MACE-MPA-0 (machine-learned potential) gives rhombohedral HfSi6C2Ge5 in R3m a bulk modulus of 85 GPa.
DFT (PBEsol) predicts that MgZnZr6O2 in Fm-3m has a bulk modulus of 135 GPa.
SevenNet-0 (machine-learned potential) predicts that monoclinic NbTaLa2O8 in Cm has a bulk modulus of 112 GPa.
DFT (PBEsol) gives cubic Ir7Ti in Fm-3m a bulk modulus of 358 GPa.